First-principles data

## PtCuGaZn (space group F-43m, cubic)
mBEEF results
near-Fermi-level density of states (DOS, window half-width ≈ 0.2 eV): 0.264 states/eV per atom
avg. Fermi velocity vF: 11.82 10⁵ m/s

## Cs2RbRhO6 (space group Fm-3m, cubic), (001) in-plane biaxial strain of +1%
r²SCAN-L results
remark: doubtful: the average over energy may be far from the value at the Fermi level itself, and can even change the other way
near-Fermi-level density of states (DOS, window half-width ≈ 0.2 eV): 1.478 states/eV per atom

## molybdenum phosphide (space group P-6m2, hexagonal)
DFT (PBEsol) results
near-Fermi-level density of states (DOS, window half-width ≈ 0.2 eV): 0.388 states/eV per atom
avg. Fermi velocity vF: 6.253 10⁵ m/s

## Nb6Sn2As (space group P-62m, hexagonal), lattice fixed to that of Hf6Sn2As
hybrid DFT (HSE06) results
near-Fermi-level density of states (DOS, window half-width ≈ 0.2 eV): 0.662 states/eV per atom

## SnMoS2Se2 (space group C2/m, monoclinic)
hybrid DFT (HSE06) results
near-Fermi-level density of states (DOS, window half-width ≈ 0.2 eV): 0.439 states/eV per atom

## ordered Si0.5Ge0.1Sn0.4 (space group R3m, rhombohedral), (10-10) in-plane biaxial strain of +1%
DFT (r2SCAN) results
near-Fermi-level density of states (DOS, window half-width ≈ 0.2 eV): 0.018 states/eV per atom
E_strain: 2.191 meV per atom
mean biaxial stress (tension positive): 1.400 GPa

## Sc4C2SbAs (space group P-6m2, hexagonal), (11-20) in-plane biaxial strain of +1%
DFT-LDA results
near-Fermi-level density of states (DOS, window half-width ≈ 0.2 eV): 0.310 states/eV per atom

## Sb2InSn (space group P4/mmm, tetragonal), (001) biaxial strain, ε∥ = -3%, ε⊥ = 0
HISS results
remark: doubtful: the k-mesh, or the interpolation on it, may be too coarse
near-Fermi-level density of states (DOS, window half-width ≈ 0.2 eV): 0.417 states/eV per atom
avg. Fermi velocity vF: 9.659 10⁵ m/s

## TiSb3P (space group Pm, monoclinic), +1% axial strain in the [010] direction
optPBE-vdW results
near-Fermi-level density of states (DOS, window half-width ≈ 0.2 eV): 0.673 states/eV per atom
E_strain: 0.740 meV per atom
uniaxial stress (tension positive): 0.815 GPa

## PdPtAuZn (space group I4/mmm)
AM05 results
near-Fermi-level density of states (DOS, window half-width ≈ 0.2 eV): 0.367 states/eV per atom

## Mg2Ti4CN (space group P-3m1, trigonal), lattice fixed to that of Mg2Zr4CN
DFT (PBEsol) results
near-Fermi-level density of states (DOS, window half-width ≈ 0.2 eV): 0.902 states/eV per atom

## NiSe2 (space group C2/m)
r²SCAN+SOC results
near-Fermi-level density of states (DOS, window half-width ≈ 0.2 eV): 0.533 states/eV per atom